DFT results

AlInCo4Fe2 (R-3m), +1.2% equibiaxial strain in (0001) by r²SCAN+rVV10 => calculated electronic band gap 0.00 eV
MoWN2 (P-3m1), -1% equibiaxial strain in (0001) by PBEsol => density of states within about 0.2 eV of the Fermi energy 0.431 states/eV per atom, Fermi-surface average of v_F 7.524 10⁵ m/s, ΔE vs. the undeformed cell 4.612 meV per atom, average in-plane stress (σ_xx + σ_yy)/2 (tensile > 0) -7.438 GPa
Al3Sc2YN6 (Amm2) by r2SCAN => calculated electronic band gap 1.30 eV
Sn2Ni2ZrHf (R3m), +3% equibiaxial strain in (11-20) by PBE => volume per atom 20.0 Å^3/atom
Cd2BaSb2 (P-3m1) by PET-OMAD-S (machine-learned potential) => volume per atom 31.4 Å^3/atom
InScAl6N8 (R-3m), +2% biaxial strain parallel to (0001), zero out-of-plane strain by PBE => mean NN distance 2.115 angstrom, shortest Al–neighbor distance in the first coordination shell 2.077 angstrom, longest Al–neighbour distance in the first coordination sphere 2.112 angstrom
Lu3InO6 (Pm) by SevenNet-0 (machine-learned potential) (remark: without LO-TO splitting) => ω_max(Γ) 614 1/cm
Ga4SnTe7 (P-3m1) by PBE+D3(BJ) => theoretical density 6.681 g cm⁻³, mean NN distance 2.842 angstrom, unit-cell parameter a 4.109 angstrom, cell length c 21.95 angstrom, mean distance d_avg of the 6 nearest atoms from the Sn site 3.040 angstrom
GeSiO4 (I41md), -0.5% equibiaxial strain in (001) by rigid-ion Morse (force field) => ΔE vs. the undeformed cell 0.636 meV per atom, average in-plane stress (σ_xx + σ_yy)/2 (tensile > 0) -2.314 GPa
RhPtPb4 (Cmme), +2% uniaxial strain along [100] by PBE => volume per atom 23.9 Å^3/atom
MgCa2F6 (P-3m1) by PET-MAD-S 1.6 (machine-learned potential) => volume per atom 12.3 Å^3/atom
ZnHg2PbTe4 (Pmm2) by PBEsol => volume per atom 35.3 Å^3/atom
Co6TiGe6 (P6/mmm), -3.6% equibiaxial strain in (11-20) by CHGNet 0.3.0 (machine-learned potential) => volume per atom 12.7 Å^3/atom
CuAuI2 (R3m) by PET-OMat-S (machine-learned potential) => bulk modulus B_0 35 GPa
Sn3S5Se (P3m1) by PET-MAD-S 1.6+D3(BJ) (machine-learned potential) => E_form -0.57 eV/atom
GaB3P4 (P-43m) by SCAN (remark: without LO-TO splitting) => ω_max(Γ) 722 1/cm